Calculated properties

| formula | system | functional | remark | specific resistance added to the clean boundary's [fΩ m²] | specific resistance [fΩ m²] | mean electron reflection probability [%] | Landauer conductance per area [×10¹⁵ S/m²] |
|---|---|---|---|---|---|---|---|
| Zn at the Σ3 (112) symmetric tilt boundary with a [11̄0] tilt axis in fcc copper | taking the place of copper atoms, 6.39 solute atoms per square nanometre | PBEsol + Landauer transport | the same calculation in r2SCAN missed its lab check on pure metals' clean boundaries; may not be converged | 0.053 | 0.157 | 15.0 | 0.9592 |
| Mg at the bcc Mo Σ5(001) twist boundary | taking the place of molybdenum atoms, 2.01 solute atoms per square nanometre | r2SCAN + Landauer transport | this method missed its lab check on pure metals' clean boundaries; may not be converged | 0.020 | 1.14 | 58.5 | 0.5130 |
| O at the (101̄2)[12̄10] symmetric tilt grain boundary in hcp Ru | interstitial, 2.92 solute atoms/nm² | PBEsol + Landauer transport | the same calculation in r2SCAN missed its lab check on pure metals' clean boundaries | 0.034 | 0.577 | 50.0 | 0.8658 |
| S at the Σ7 (321)[-111] symmetric tilt grain boundary in fcc Ir | substituting for Ir, 3.62 solute atoms per nm² | LAK + Landauer transport | the same calculation in r2SCAN missed its lab check on pure metals' clean boundaries; the solute changed the boundary's structure; may not be converged | 0.003 | 0.819 | 61.8 | 0.7543 |